First-principles data

Ruddlesden-Popper Ba3Zr2S7 (#139) / r2SCAN+rVV10 (remark: without LO-TO splitting) / highest zone-center phonon 382 cm-1
Nb2O5 (diniobium pentoxide) (#11), at 300 K / r2SCAN+rVV10 / median speed (heat carriers along the best direction) 2.9 km/s / median lifetime (heat carriers along the best direction) 4.5 ps
SrGe2O5 (Cmce), at 600 K / r²SCAN / lattice thermal conductivity (a) 2.7 W/(m K) / lattice thermal conductivity (b) 1.7 W/(m K) / lattice thermal conductivity (c) 1.2 W/(m K)
BaIn2Si3O10 (#11), at 600 K / r²SCAN / lattice thermal conductivity within one 100 nm grain (a) 1.7 W/(m K) / lattice thermal conductivity within one 100 nm grain (b) 1.7 W/(m K) / lattice thermal conductivity within one 100 nm grain (c) 1.9 W/(m K)
In2AlF9 (#150), hole transport / HSE06 + spin-orbit coupling / Seebeck coefficient at 300 K (doping 1e+18 per cm³) 805 μV/K / Seebeck coefficient at 300 K (doping 1e+19 per cm³) 607 μV/K / Seebeck coefficient at 300 K (doping 1e+20 per cm³) 409 μV/K / Seebeck coefficient at 300 K (doping 1e+21 per cm³) 210 μV/K
LuSn2 (#63) / r²SCAN / rms displacement along one axis at 298 K (Lu) 0.087 Å / rms displacement along one axis at 298 K (Sn) 0.095 Å
BiInSe3 (#160) / r2SCAN and r2SCAN+rVV10 / refractive indices for light polarised (across c) 3.626 / refractive indices for light polarised (along c) 3.124
Ba2Si (dibarium silicide) (#62) / HSE06 + spin-orbit coupling / undoped Seebeck coefficient (a, 300 K) -349 μV/K / undoped Seebeck coefficient (a, 600 K) -161 μV/K / undoped Seebeck coefficient (a, 900 K) -112 μV/K / undoped Seebeck coefficient (b, 300 K) 73 μV/K / undoped Seebeck coefficient (b, 600 K) 51 μV/K / undoped Seebeck coefficient (b, 900 K) 13 μV/K